Calculated properties

| Compound | Symmetry | System | Method | Calculated minimum direct band gap [eV] |
|---|---|---|---|---|
| bismuth tungsten oxide Bi2WO6 | Aea2, No. 41 | uniaxially strained by -2.25% along [010] | CAM-B3LYP | 6.233 |